DFT results

## tetragonal Ba1 N2 Ti1 (P4/nmm, #129)
HSE06 + SOC results
undoped Seebeck coefficient (900 K): -375 μV/K